DFT results

tetragonal Sr₂HfZrO₆ (strontium hafnium zirconium oxide) [P4/mmm] by PBEsol → V/N 14 Å³/atom
rhombohedral intermetallic CoNiAl₄ [R3̄m] by LDA → density 4.324 g/cm3, mean nearest-neighbour distance 2.403 Å, lattice parameter a 3.936 Å, unit cell dimension c 19.37 Å, first-shell ⟨d⟩ at the Al site 2.568 Å